G0W0@ωB97X-D3(BJ)//ωB97X-D3(BJ) predicts that gaseous GaCl2(NMe2) (name: dichloro(dimethylamido)gallium) (remark: not checked against measurements) has a binding energy of the occupied level numbered 20 from the HOMO, degenerate sets counted once of 28.3 eV.
G0W0@ωB97X-D3(BJ)//ωB97X-D3(BJ) gives gaseous TMCTS (name: 2,4,6,8-tetramethylcyclotetrasiloxane) (remark: not checked against measurements) a binding energy of the occupied level numbered 20 from the HOMO, degenerate sets counted once of 22.7 eV, a binding energy of the occupied level numbered 21 from the HOMO, degenerate sets counted once of 30.0 eV, a binding energy of the occupied level numbered 22 from the HOMO, degenerate sets counted once of 30.6 eV and a binding energy of the occupied level numbered 23 from the HOMO, degenerate sets counted once of 31.3 eV.